Simulation summary

Crystal  Symmetry  Case  Theory  Remark  Result  experiment
Cr$_{2}$ZrCN$_{2}$  I4mm  -  r2SCAN+rVV10  -  DOS within ~0.2 eV of E$_{F}$ 0.388 states/eV per atom; spin polarisation near the Fermi level 65.42 %; maximum site-projected spin moment 2.843 μB  -
Ni$_{4}$CdGe  P$\bar{6}$m2  -  LAK  -  DOS within ~0.2 eV of E$_{F}$ 0.641 states/eV per atom  -
PtNi$_{3}$Si$_{4}$  Pm  at a pressure of 7.5 GPa  MS2  -  DOS within ~0.2 eV of E$_{F}$ 0.249 states/eV per atom  -
CoPdSi2  P4/mmm  -  DFT (PBE)  -  DOS within ~0.2 eV of E$_{F}$ 0.645 states/eV per atom; mean Fermi velocity ⟨v$_{F}$⟩ 4.300 10⁵ m/s  -
ordered Sn$_{0.5}$Ge$_{0.5}$  R3m  +0.8% isotropic strain within the (0001) plane  PBE+D3  -  DOS within ~0.2 eV of E$_{F}$ 0.113 states/eV per atom; elastic strain energy 1.033 meV per atom; mean in-plane stress (negative in compression) 0.699 GPa  -
CdSnN2  P3m1  at 3 GPa  r2SCAN meta-GGA  -  DOS within ~0.2 eV of E$_{F}$ 0.132 states/eV per atom  -
ZrScInC  P$\bar{6}$m2  -1% isotropic strain within the (10$\bar{1}$0) plane  DFT (PBE)  -  DOS within ~0.2 eV of E$_{F}$ 0.603 states/eV per atom  -
Mn$_{2}$FePd$_{3}$  Pmmm  -  DFT (PBEsol)  not the ground state; doubtful  DOS within ~0.2 eV of E$_{F}$ 0.732 states/eV per atom; spin polarisation near the Fermi level -58.97 %; maximum site-projected spin moment 3.729 μB  -
RhAgCuAl  F$\bar{4}$3m  -  DFT-LDA  -  DOS within ~0.2 eV of E$_{F}$ 0.444 states/eV per atom; mean Fermi velocity ⟨v$_{F}$⟩ 6.867 10⁵ m/s  -
ordered PtGe$_{0.5}$Si$_{0.5}$  Pmc2$_{1}$  +2% isotropic strain within the (001) plane  MS2  -  DOS within ~0.2 eV of E$_{F}$ 0.276 states/eV per atom  -
Hf2Cd  I4/mmm  -  DFT (PBE)  -  DOS within ~0.2 eV of E$_{F}$ 0.678 states/eV per atom; mean Fermi velocity ⟨v$_{F}$⟩ 3.329 10⁵ m/s  -
La$_{2}$WMoN$_{6}$  Pmm2  -  r2SCAN+rVV10  -  DOS within ~0.2 eV of E$_{F}$ 0.079 states/eV per atom  -
L12 Fe3Ga  Pm-3m  -  revTPSS  -  DOS within ~0.2 eV of E$_{F}$ 0.435 states/eV per atom; mean Fermi velocity ⟨v$_{F}$⟩ 2.954 10⁵ m/s; spin polarisation near the Fermi level -34.66 %; maximum site-projected spin moment 2.352 μB  Fe3Ga (Fm-3m): ordered moment 1.5 μB (for Fe, 298 K, site A)
TaNbS$_{2}$Te$_{2}$  P$\bar{6}$m2  -  PBE+D3(BJ)  -  DOS within ~0.2 eV of E$_{F}$ 0.871 states/eV per atom  -
BeAl  P$\bar{6}$m2  -  DFT-LDA  -  DOS within ~0.2 eV of E$_{F}$ 0.391 states/eV per atom; mean Fermi velocity ⟨v$_{F}$⟩ 11.29 10⁵ m/s  -
Nb5C2N3  Immm  -2.4% biaxial strain in the (001) plane  DFT (PBE)  -  DOS within ~0.2 eV of E$_{F}$ 0.389 states/eV per atom; elastic strain energy 21.94 meV per atom; mean in-plane stress (negative in compression) -12.95 GPa  -
Co$_{2}$PdSi$_{6}$  Immm  -  DFT-LDA  -  DOS within ~0.2 eV of E$_{F}$ 0.271 states/eV per atom  -
Ru$_{3}$Al$_{2}$  P$\bar{6}$m2  -  r2SCAN+rVV10  doubtful: the average over energy may be far from the value at the Fermi level itself, and can even change the other way  DOS within ~0.2 eV of E$_{F}$ 1.173 states/eV per atom  -
monoclinic Sr2PdZnSi6 (strontium palladium zinc silicide)  Cm  at 10 GPa  revPBE  -  DOS within ~0.2 eV of E$_{F}$ 0.223 states/eV per atom  -
NbReS$_{2}$Se$_{2}$  R3m  +1% isotropic strain within the (0001) plane  revTPSS  doubtful: the average over energy may be far from the value at the Fermi level itself, and can even change the other way  DOS within ~0.2 eV of E$_{F}$ 0.647 states/eV per atom  -
γ-iron  -  -  DFT (PBE)  not the ground state; doubtful  DOS within ~0.2 eV of E$_{F}$ 1.474 states/eV per atom; C$_{11}$ 341.9 GPa; C$_{12}$ 153.0 GPa; polycrystalline Poisson's ratio ν (Hill average) 0.230; isotropic aggregate V$_{P}$ 6.830 km/s  C11 154 GPa (fcc, 1428 K), C12 122 GPa (fcc, 1428 K); Fe (Im-3m): Poisson's ratio 0.28 (welded), longitudinal speed of sound 5.85 km/s (293 K, isotropic solid)
TiYAl$_{2}$O$_{6}$  P4/mmm  -  DFT (PBE)  -  DOS within ~0.2 eV of E$_{F}$ 0.252 states/eV per atom; spin polarisation near the Fermi level 99.91 %; maximum site-projected spin moment 0.967 μB  -
Re$_{2}$AgZn  P4/mmm  -  DFT (PBEsol)  -  DOS within ~0.2 eV of E$_{F}$ 0.779 states/eV per atom; mean Fermi velocity ⟨v$_{F}$⟩ 5.339 10⁵ m/s  -
MnNiAs  P-62m  at 6 GPa  revPBE  -  DOS within ~0.2 eV of E$_{F}$ 0.744 states/eV per atom; spin polarisation near the Fermi level -46.63 %; maximum site-projected spin moment 2.513 μB  -
HgPbF$_{6}$  P4/mmm  -  DFT-LDA  -  DOS within ~0.2 eV of E$_{F}$ 0.116 states/eV per atom  -
PdCo$_{2}$Pt$_{3}$Ni$_{2}$  P4mm  -  WC  -  DOS within ~0.2 eV of E$_{F}$ 1.260 states/eV per atom; spin polarisation near the Fermi level -64.07 %; maximum site-projected spin moment 1.915 μB  -
ordered NiGe$_{0.25}$Si$_{0.75}$  Pm  +0.75% shear deformation between [100] and [001]  DFT (PBE)  -  DOS within ~0.2 eV of E$_{F}$ 0.300 states/eV per atom; elastic strain energy 0.276 meV per atom; τ 0.933 GPa  -
Nb$_{3}$Mo$_{3}$C$_{4}$  P4mm  -0.8% isotropic strain within the (001) plane  r2SCAN meta-GGA  -  DOS within ~0.2 eV of E$_{F}$ 0.474 states/eV per atom; elastic strain energy 3.078 meV per atom; mean in-plane stress (negative in compression) -4.785 GPa  -
hcp hafnium  -  -  r2SCAN+SOC  -  DOS within ~0.2 eV of E$_{F}$ 0.680 states/eV per atom; mean Fermi velocity ⟨v$_{F}$⟩ 4.439 10⁵ m/s  -
PbBi  P4/mmm  -  DFT (PBEsol)  -  DOS within ~0.2 eV of E$_{F}$ 0.515 states/eV per atom; mean Fermi velocity ⟨v$_{F}$⟩ 11.46 10⁵ m/s  -
A15 Nb$_{3}$Si  Pm$\bar{3}$n  at a pressure of 6 GPa  rSCAN  -  DOS within ~0.2 eV of E$_{F}$ 1.227 states/eV per atom  -
Cr$_{6}$RuCoN$_{2}$  P4/mmm  -  RPBE  -  DOS within ~0.2 eV of E$_{F}$ 1.284 states/eV per atom; spin polarisation near the Fermi level 7.05 %; maximum site-projected spin moment 1.143 μB  -